NiAl in Pm-3m (in shear on (001) along [100], other stresses relaxed) was studied in r2SCAN, where its bond length d of the most stretched Ni–Ni pair at a shear strain of 17.5% equals 3.023 Å.